Simulation summary

r2SCAN+rVV10 predicts that CuBr2 (C2/m) has a rate of change of the band gap with pressure of -82.6 meV/GPa, a computed hydrostatic deformation potential of the gap (dE_g/dlnV) of 1.35 eV, a computed derivative of the smallest direct gap with respect to ln V of 0.84 eV, a d ln M/d ln V of 0.18 and a hydrostatic bulk modulus of 16.3 GPa.

r2SCAN+rVV10 predicts that Nb6EuCs2Br18 (R-3) has a rate of change of the band gap with pressure of -20.7 meV/GPa, a computed hydrostatic deformation potential of the gap (dE_g/dlnV) of 0.51 eV, a computed derivative of the smallest direct gap with respect to ln V of 0.51 eV, a d ln M/d ln V of -0.02 and a hydrostatic bulk modulus of 24.5 GPa.

r2SCAN+rVV10 predicts that Nb2PS10 (P21212) has a rate of change of the band gap with pressure of -133 meV/GPa, a computed hydrostatic deformation potential of the gap (dE_g/dlnV) of 1.66 eV, a computed derivative of the smallest direct gap with respect to ln V of 1.51 eV and a hydrostatic bulk modulus of 12.5 GPa.

r2SCAN predicts that thortveitite-type magnesium pyroarsenate has a rate of change of the band gap with pressure of 46.9 meV/GPa, a computed hydrostatic deformation potential of the gap (dE_g/dlnV) of -5.35 eV, a computed derivative of the smallest direct gap with respect to ln V of -5.35 eV and a hydrostatic bulk modulus of 114 GPa.

r2SCAN+rVV10 predicts that Cu(OTf)2 (P-1) has a rate of change of the band gap with pressure of -41.1 meV/GPa, a computed hydrostatic deformation potential of the gap (dE_g/dlnV) of 0.84 eV, a computed derivative of the smallest direct gap with respect to ln V of 0.82 eV, a d ln M/d ln V of 0.00 and a hydrostatic bulk modulus of 20.5 GPa.

r2SCAN+rVV10 gives TlC6OF5 (P-1) a rate of change of the band gap with pressure of -10.6 meV/GPa, a computed hydrostatic deformation potential of the gap (dE_g/dlnV) of 0.18 eV, a computed derivative of the smallest direct gap with respect to ln V of -0.22 eV and a hydrostatic bulk modulus of 16.7 GPa.

r2SCAN+rVV10 predicts that BaIn2Te2Se2 (Cccm) has a rate of change of the band gap with pressure of -10.5 meV/GPa, a computed hydrostatic deformation potential of the gap (dE_g/dlnV) of 0.28 eV, a computed derivative of the smallest direct gap with respect to ln V of -0.39 eV and a hydrostatic bulk modulus of 26.5 GPa.

r2SCAN+rVV10 gives SnCs2SeS2 (C2/m) a rate of change of the band gap with pressure of 70.0 meV/GPa, a computed hydrostatic deformation potential of the gap (dE_g/dlnV) of -1.12 eV, a computed derivative of the smallest direct gap with respect to ln V of -0.54 eV and a hydrostatic bulk modulus of 15.9 GPa.